Simulation summary

compound	system	method	remark	result
amorphous mixed oxide of indium, gallium and zinc in the atomic proportions 2:1:1	11 O atoms (those within 4 Å of the defect) at an O vacancy (charge 0; the missing O was bonded to 1 In, 1 Ga and 1 Zn; nearest metals Ga at 1.4 Å, In at 1.8 Å, Zn at 2.0 Å, In at 3.6 Å and In at 3.8 Å)	DFT-r2SCAN	not checked against measurements; a learned potential made the glass	mean initial-state O 1s binding-energy shift (relative to the same atoms without the defect) 0.05 eV
SiGe:Ga (F-43m, N_Ga = 2.2×10²⁰ cm⁻³, 0.926% of Si sites)	ordered alloy, periodically repeated neutral dopants, lattice constants fixed at the undoped r2SCAN values, no SOC	DFT-r2SCAN	not checked against measurements	Fermi level below the valence band edge (undoped host with as many holes in rigid bands) 0.137 eV; density of states at the Fermi level (undoped host with as many holes in rigid bands) 2.5e+21 per eV per cm³
S substituting for Ru at the coincidence interface of RuAl(110) with Ti(0001)	substituting on the most open Ru site, one solute atom per 1.26 nm², matched at 10:18 surface cells, rotated by 5.3°, Ti strained by -2.2% and -4.2%	DFT-r2SCAN	not checked against measurements; an idealized interface, with no sites tried inside the Ti; the solute relaxes over 1 Å off that site	segregation energy from a substitutional site in bulk RuAl (negative if bound) -1.17 eV
amorphous mixed oxide of indium, gallium and zinc in the atomic proportions 1:1:2	O atom (neighbours Ga at 1.86 Å (which has 4 O), Zn at 1.96 Å (4 O), In at 2.08 Å (6 O)), quenched structure 4 without defects, reorganized into a lower-energy form, spectrum broadened by 1 eV, energy scale aligned using the measured ZnO peak	r2SCAN with a full core hole	such values missed their lab check; a learned potential made the glass	onset of the O K-edge absorption (where the cross-section reaches 0.25 Mb) 532.21 eV; centroid of the O K-edge absorption (over 528 to 548 eV) 538.38 eV; peak energy of the O K-edge absorption (1st of 2 peaks) 534.5 eV; peak energy of the O K-edge absorption (2nd of 2 peaks) 542.1 eV